We ran WC on Mn2Ge (space group P6_3/mmc, No. 194) (biaxially strained by +1% in the (0001) plane, cell otherwise fixed) and found that its total magnetic moment per atom is 1.8 Bohr magnetons per atom.
When NaRhF6 (space group R-3) (-1.6% biaxial strain in the (0001) plane) is calculated with AM05, the total magnetic moment per atom is 0.2 Bohr magnetons per atom.
We ran LDA on CaRh2O6 (space group P-31m, No. 162) and found that its total magnetic moment per atom is 0.0 Bohr magnetons per atom.
We ran r²SCAN on antiperovskite tetracobalt nitride (+1% [111] uniaxial strain) and found that its total magnetic moment per atom is 1.3 Bohr magnetons per atom.